Computed values

Calculations on an O atom (bonded to 2 In and 2 Zn; 2.64 Å from the defect) at an O vacancy holding one H (charge +1; as H on metal; the missing O was bonded to 3 In; nearest metals In at 2.0 Å, In at 2.3 Å, In at 2.4 Å, In at 3.1 Å and In at 3.2 Å) in amorphous indium-zinc oxide (2:1 In:Zn) with r²SCAN (remark: such values missed their lab check; a learned potential made the glass; the structure isn't a minimum in HSE06) yield a ¹⁷O quadrupole coupling constant (C_Q) of -2.48 MHz and an asymmetry parameter η of the electric field gradient tensor of 0.48. With LAK on r2SCAN geometries, we obtain for an O atom (bonded to 2 Ga and 1 Zn at 1.82 to 1.94 Å) (the higher in coupling of 2 such) in amorphous gallium-zinc oxide (1:1 Ga:Zn) (melt-quench model no. 7, without defects) (remark: such values missed their lab check; a learned potential made the glass) a ¹⁷O quadrupole coupling constant (C_Q) of 5.41 MHz. Calculations on an O atom (bonded to 4 Zn at 1.92 to 2.00 Å) in amorphous indium-zinc oxide (1:2 In:Zn) (melt-quench model no. 3, without defects) with LAK on r2SCAN geometries (remark: such values missed their lab check; a learned potential made the glass) yield a ¹⁷O quadrupole coupling constant (C_Q) of 0.64 MHz. With r²SCAN, we obtain for an O atom (bonded to 1 Ga and 2 Zn; 3.73 Å from the defect) at an O vacancy with one H 2.3 Å away (charge -1; as H on metal; the missing O was bonded to 3 In and 1 Ga; the metals nearest to the vacant site are In at 1.9 Å, In at 1.9 Å, Ga at 2.1 Å, In at 2.6 Å and Ga at 3.6 Å) in amorphous InGaZnO4 (remark: such values missed their lab check; a learned potential made the glass; it may ionize in a larger cell; metals trap two of the electrons, and in HSE06 such forms are almost never as stable as charge +1) a ¹⁷O quadrupole coupling constant (C_Q) of 2.84 MHz and an asymmetry parameter η of the electric field gradient tensor of 0.82. With HSE06 on r2SCAN geometries, we obtain for an O atom (bonded to 4 In; 3.03 Å from the defect) at an O vacancy (charge +2; the missing O was bonded to 2 In and 2 Zn; nearest metals Zn at 1.8 Å, Zn at 2.0 Å, In at 2.4 Å, In at 2.4 Å and Ga at 3.1 Å) in amorphous In-Ga-Zn oxide (In:Ga:Zn = 5:1:3) (remark: such values missed their lab check; a learned potential made the glass; includes a lasting rearrangement of the glass; the sign means little, as η is near 1) a ¹⁷O quadrupole coupling constant (C_Q) of 2.76 MHz. With r²SCAN, we obtain for an O atom (bonded to 2 In and 1 Ga; 2.82 Å from the defect) at interstitial H (charge -1; as H on metal; nearest metals Ga at 1.6 Å, Zn at 1.8 Å, Ga at 2.9 Å, Ga at 3.2 Å and In at 3.4 Å) in amorphous In-Ga-Zn oxide (In:Ga:Zn = 3:2:1) (remark: such values missed their lab check; a learned potential made the glass; usually not the lowest form at this charge) a ¹⁷O quadrupole coupling constant (C_Q) of 5.79 MHz and an asymmetry parameter η of the electric field gradient tensor of 0.06. Calculations on an O atom (bonded to 1 In and 2 Ga; 3.25 Å from the defect) at an O vacancy (charge 0; the missing O was bonded to 1 In and 2 Ga; nearest metals In at 1.7 Å, Ga at 1.8 Å, Ga at 2.8 Å, Ga at 3.1 Å and In at 3.3 Å) in amorphous indium-gallium oxide (1:2 In:Ga) with r²SCAN (remark: such values missed their lab check; a learned potential made the glass; includes a lasting rearrangement of the glass) yield a ¹⁷O quadrupole coupling constant (C_Q) of 5.76 MHz and an asymmetry parameter η of the electric field gradient tensor of 0.36. Calculations on an O atom (bonded to 3 In at 2.04 to 2.10 Å) in amorphous indium-gallium oxide (2:1 In:Ga) (melt-quench model no. 8, without defects) with r2SCAN with semicore states (remark: such values missed their lab check; a learned potential made the glass) yield a ¹⁷O quadrupole coupling constant (C_Q) of 4.42 MHz. With LAK on r2SCAN geometries, we obtain for an O atom (bonded to 4 In; 2.88 Å from the defect) at an O vacancy holding one H (charge +1; as H on metal; the missing O was bonded to 4 In; nearest metals In at 2.2 Å, In at 2.3 Å, In at 2.3 Å, In at 2.4 Å and In at 3.6 Å) in amorphous indium-gallium oxide (3:1 In:Ga) (remark: such values missed their lab check; a learned potential made the glass) a ¹⁷O quadrupole coupling constant (C_Q) of 1.79 MHz. With r²SCAN, we obtain for an O atom (bonded to 2 Ga and 1 Zn; 3.71 Å from the defect) at interstitial H (charge -1; as H on metal; nearest metals Ga at 1.7 Å, Ga at 1.9 Å, Ga at 2.7 Å, Ga at 3.3 Å and Ga at 3.4 Å) in amorphous gallium-zinc oxide (5:1 Ga:Zn) (remark: such values missed their lab check; a learned potential made the glass; usually not the lowest form at this charge) a ¹⁷O quadrupole coupling constant (C_Q) of 5.75 MHz and an asymmetry parameter η of the electric field gradient tensor of 0.26. Calculations on an O atom (bonded to 4 In; 3.00 Å from the defect) at interstitial H (charge +1; as a hydroxyl; nearest metals In at 2.6 Å, Zn at 2.6 Å, In at 2.6 Å, In at 2.7 Å and In at 3.2 Å) in amorphous indium-zinc oxide (1:1 In:Zn) with HSE06 on r2SCAN geometries (remark: such values missed their lab check; a learned potential made the glass) yield a ¹⁷O quadrupole coupling constant (C_Q) of 1.61 MHz. Calculations on an O atom (bonded to 3 In and 1 Zn at 1.93 to 2.20 Å) in amorphous In-Ga-Zn oxide (In:Ga:Zn = 3:1:1) (defect-free, quenched sample 6) with LAK on r2SCAN geometries (remark: such values missed their lab check; a learned potential made the glass) yield a ¹⁷O quadrupole coupling constant (C_Q) of 2.33 MHz. Calculations on an O atom (bonded to 3 Ga at 1.87 to 1.93 Å) in amorphous Ga<sub>2</sub>O<sub>3</sub> (melt-quench model no. 7, without defects) with LAK on r2SCAN geometries (remark: such values missed their lab check; a learned potential made the glass) yield a ¹⁷O quadrupole coupling constant (C_Q) of 4.86 MHz. Calculations on an O atom (bonded to 1 In and 2 Ga at 1.83 to 2.08 Å) in amorphous In-Ga-Zn oxide (In:Ga:Zn = 1:4:1) (defect-free, quenched sample 7) with LAK on r2SCAN geometries (remark: such values missed their lab check; a learned potential made the glass) yield a ¹⁷O quadrupole coupling constant (C_Q) of 4.69 MHz. Calculations on an O atom (bonded to 1 In, 1 Ga and 2 Zn; 3.23 Å from the defect) at interstitial H (charge -1; as a hydroxyl; nearest metals Zn at 2.4 Å, Ga at 2.5 Å, Ga at 2.5 Å, Ga at 2.6 Å and Zn at 3.3 Å) in amorphous In-Ga-Zn oxide (In:Ga:Zn = 2:1:3) with HSE06 on r2SCAN geometries (remark: such values missed their lab check; a learned potential made the glass; metals trap two of the electrons, and in HSE06 such forms are almost never as stable as charge +1; includes a lasting rearrangement of the glass) yield a ¹⁷O quadrupole coupling constant (C_Q) of -3.89 MHz. Calculations on an O atom (bonded to 3 Ga; 3.61 Å from the defect) at an O vacancy (charge 0; the missing O was bonded to 1 In and 2 Ga; nearest metals In at 1.8 Å, Ga at 1.8 Å, Ga at 3.0 Å, Ga at 3.1 Å and Ga at 3.5 Å) in amorphous indium-gallium oxide (1:5 In:Ga) with LAK on r2SCAN geometries (remark: such values missed their lab check; a learned potential made the glass) yield a ¹⁷O quadrupole coupling constant (C_Q) of 5.15 MHz.